Ca2RhVO6 (P21/c) / r2SCANh / electronic part of the relative permittivity (εel): 8.56 / lowest optical phonon frequency at Γ: 114 cm^-1 / highest zone-centre vibrational frequency including the LO shift: 780 cm^-1 / maximum principal value of the vanadium Born effective charge tensor: 10.29 e / largest principal refractive index: 2.96
KAl2GeAs (P3m1), temperature: 300 / Boltzmann equation in PET-MAD, on a structure that the potential relaxed and DFT didn't / fractional contribution of the wave-like channel to κph at T = 300 K from the BTE using a machine-learning potential (MLP): 3.31 % / 4ph share of the total scattering rate of heat-carrying phonons at 300 K (phonon BTE with an ML potential): 14.2 % / thermal-conductivity-weighted median phonon mean free path at 300 K from the BTE with a machine-learning interatomic potential: 25.6 nm / lattice contribution to the a-axis thermal conductivity at 300 K (MLFF + BTE): 6.46 W/mK / b-axis lattice thermal conductivity at 300 K (machine-learned interatomic potential, phonon BTE): 6.46 W/mK / κL,c(300 K) from MLIP + phonon BTE: 1.69 W/mK
ZnAl4ON4 (R3m), temperature: 300, grain: 20 / r2SCAN / κL along the highest-κ direction at 300 K (r2SCAN, BTE): 74.68 W/mK / r2SCAN-BTE orientationally averaged lattice thermal conductivity at 300 K in the isotopically pure limit: 59.70 W/mK / four-phonon scattering rate of heat-carrying phonons normalized to their total rate at 300 K (Boltzmann equation, r2SCAN functional): 4.0 % / cutoff MFP giving half of the total lattice thermal conductivity at 300 K by the BTE with the r2SCAN meta-GGA: 59.8 nm / lattice thermal conductivity κa at 300 K from r2SCAN BTE calculations: 74.68 W/mK / b-axis lattice thermal conductivity at 300 K from the Boltzmann transport equation with r2SCAN: 74.68 W/mK
AgMg2AlS4 (I-42m) / r2SCAN / average volume per atom: 21.9 Å3/atom
Zn2GaAl (R3m) / r2SCAN+rVV10 / average volume per atom: 15.3 Å3/atom
Ca2Sc6S9 (P-31m) / r2SCAN+rVV10 / polarised reflectance contrast ΔR at 633 nm: 40 points
BaCo(SO4)2 (R-3) / PBEsol+U / frequency of the highest optical mode at q = 0 neglecting LO–TO splitting: 1131 cm^-1 / ν (strongest IR line): 1072 cm^-1 / strongest IR peak intensity normalized to the sum of all IR intensities: 53 % / integrated intensity of the strongest infrared band: 3823 km/mol per formula unit / ΣI_IR/V (all modes): 48.27 km/mol per Å³
TiTa3 (R3m) / r2SCAN / r2SCAN resistivity of a square wire of width 8 nm at 300 K: 58.9 μΩ cm
MnNi4Al3 (Im-3m) / r2SCAN / heat of formation: -0.57 eV atom⁻¹
Be2GeSiN4 (C2221) / HSE06 / lattice contribution to the a-axis thermal conductivity at 300 K (HSE06 + BTE): 65.86 W/mK / κL along b at 300 K (BTE, HSE06): 58.72 W/mK / lattice thermal conductivity along the c axis at 300 K (BTE, HSE06): 80.31 W/mK / phonon MFP at 50% of cumulative κL at 300 K from the HSE06 Boltzmann transport equation: 373.4 nm / mean lattice contribution to the thermal conductivity at 300 K with all elements monoisotopic (Boltzmann equation, HSE06): 74.41 W/mK / proportion of heat-carrying phonon scattering due to 4-phonon interactions at 300 K (Peierls-Boltzmann equation, HSE06 hybrid functional): 1.4 %
ZrZnAs2 (01-12) surface (P3m1) / r2SCAN / γ_surf: 0.64 J/m²
Mg4In (231) surface (I4/m) / r2SCAN / γ_surf: 0.65 J/m²